Ru₃FeBe₄Si₄ [Imm2, orthorhombic] | r2SCAN | mixing energy relative to BeRuSi and BeFeSi in the I4mm structure 18.89 meV per atom